DFT results

compound	space group	case	functional	remark	result
4H-SiC (P63mc) doped with 7.6×10²⁰ cm⁻³ S (1.56% of the C sublattice)	-	periodic array of neutral dopants, site beside 4 Si (hexagonal), at the undoped r2SCAN lattice, lowest competing form, site symmetry 3m	r2SCAN	not checked against measurements	energy relative to the preferred form with site symmetry m 0.19 eV; mean S nearest-neighbour bond length 2.204 angstrom; smallest first-neighbour distance around sulfur 2.187 angstrom; longest bond length around S 2.210 angstrom; displacement Δr of S relative to the host lattice site 0.02 angstrom
lone Ti adatom at a square-microfaceted A step on Ir(111)	-	-	transition-state theory on RPBE with r2SCAN+rVV10's prefactor	the same calculation in r2SCAN+rVV10 missed its lab check on barriers	per-path rate constant for interlayer hopping down the step at 25 °C 7.0 s⁻¹; per-path rate constant for interlayer hopping down the step at 100 °C 1600 s⁻¹; per-path rate constant for interlayer hopping down the step at 250 °C 750000 s⁻¹; per-path rate constant for interlayer hopping down the step at 400 °C 2.3e+07 s⁻¹
Si0.5Ge0.5(100)-(2×1), with one Cl on each dimer atom	-	etch step (*Ge)(*Si)(*SiCl)GeCl + Cl(g) → (*Ge)(*SiCl)GeCl2 + *Si• (Cl• breaking the Ge-Si back bond, from the Ge side), at a site where one Ge atom starts bonded to Cl at 2.16, Si at 2.41, Si at 2.47, Ge at 2.44 Å, 1.22 nm² cell	transition-state theory on RPBE//r2SCAN+rVV10	r2SCAN+rVV10 missed its lab check on barriers; its electronic state is in doubt; one random arrangement of the alloy; other bonds change too; semilocal DFT tends to lower or remove radicals' barriers; the saddle may be that of another motion; without the halogen atom's spin-orbit coupling	log10 of the rate of passing over the activation barrier in s⁻¹ per available site, gas reactant at 1 Torr, 25 °C 0.3; log10 of the rate of passing over the activation barrier in s⁻¹ per available site, gas reactant at 1 Torr, 250 °C 1.8; log10 of the rate of passing over the activation barrier in s⁻¹ per available site, gas reactant at 1 Torr, 600 °C 2.6
Ga-Zn-O in the amorphous phase (Ga:Zn at. ratio 1:2)	-	O atom (bonded to 4 Zn; 3.65 Å from the defect) at an O vacancy (charge +2; the missing O was bonded to 4 Zn; nearest metals Zn at 1.9 Å, Zn at 2.1 Å, Zn at 2.4 Å, Zn at 3.0 Å and Zn at 3.3 Å)	HSE06 on r2SCAN geometries	such values missed their lab check; a learned potential made the glass	¹⁷O quadrupolar coupling constant C_Q 1.92 MHz
acid dissociation [TaO(C2HO4)(C2O4)(H2O)2] ⇌ [Ta(C2O4)2(OH)2(H2O)]⁻ + H⁺ in water	-	ligand, in any protonation state: oxalate	ωB97M-V/SMD//B3LYP-D4 with 12 explicit outer waters	this method missed its lab check; the method's mean absolute error on like measurements is 1.6 log units	pKa value at 25 °C -0.8; standard molar Gibbs energy of reaction at 25 °C -4.3 kJ mol⁻¹
titanium disilicide (TiSi2)	Cmcm, no. 63	solute Rh atoms, rich limits set by the pure elements or spontaneous vacancies, ignoring other compounds	r2SCAN	not checked against measurements	equilibrium Ea for interstitial diffusion from the ground-state site, Ti-rich 4.99 eV; equilibrium Ea for interstitial diffusion from the ground-state site, Si-rich 4.28 eV
step N2H4* + I* → NH2NH* + HI* on Mo(321) with a preadsorbed I coverage of 5.4 nm⁻²	-	1.11 nm² cell	harmonic transition-state theory on RPBE//rev-vdW-DF2	the layer rearranges into a higher form than its reference, and a lower one may exist	lg(kf/s⁻¹) at 200 °C, site-normalised, unit coverages 4.4; lg(kf/s⁻¹) at 300 °C, site-normalised, unit coverages 5.9; lg(kf/s⁻¹) at 400 °C, site-normalised, unit coverages 7.1; log10(k_rev/s⁻¹) at 300 °C, per site at unit coverages 8.6
tantalum nitride (TaN)	P-6m2, no. 187	vacancy-mediated migration of Cd, on N's site, paired with a vacancy of N, rich limits set by the pure elements or spontaneous vacancies, ignoring other compounds	PBEsol on r2SCAN geometries	the same calculation in r2SCAN missed its lab check; may not be converged with the cell's size; a structure wasn't relaxed in its final electronic state; diffusion in real samples may be far faster	activation energy of diffusion with equilibrium vacancies, Ta-rich 4.96 eV; activation energy of diffusion with equilibrium vacancies, N-rich 7.63 eV
4H-SiC	P63mc	Pd on Si's site, 4H polytype, charge +1, spin 1/2, on the hexagonal site of Si, about C3v symmetry	r2SCAN on HSE06 geometries	-	integrated spin density summed over all C sites 0.64 electrons; integrated spin density summed over all Pd sites 0.26 electrons; integrated spin density summed over all Si sites 0.10 electrons
second intermediate in the aqueous cleavage of the Si-Si bond of SiH(OSiH3)2-SiH3 (a cluster model of silicon's native oxide) by F⁻ with NH4⁺	-	3 further explicit waters, etchant at 1 mol/L, its parts already together, associative path; at this point: with the bond broken and a new group on the center	ωB97M-V/SMD//B3LYP-D4	-	IAO charge on the central Si atom 1.73 e; IAO partial charge of the leaving silicon atom -0.28 e; Wiberg bond index of the newly formed Si–F bond 0.62
clean Cu(110)	-	ordered monolayer of the carboxylic acid C9H18O2 (R-COOH → RCOO* + ½ H2, R = octyl), 4.46 molecules per nm², 2 per cell	rev-vdW-DF2	this kind of calculation missed its lab check; such tilts were far too large	average inclination of the tails to the substrate normal 34.5 deg
gaseous PCl2(hmds)	-	name: (bis(trimethylsilyl)amino)dichlorophosphine	ωB97M-V without VV10//ωB97X-D3(BJ)	-	molecular dipole moment 3.35 D